{"compound": "molybdenum disilicide", "space_group": "I4/mmm", "system": "aluminum-on-silicon substitution (Al_{Si})", "method": "LAK + defect scattering theory", "remark": "not checked against measurements; only the initial slope, as a whole at.% may add far less; may not be converged with the cell's size", "residual resistivity in the dilute limit (averaged over directions) [μΩ cm per at.%]": 19.8}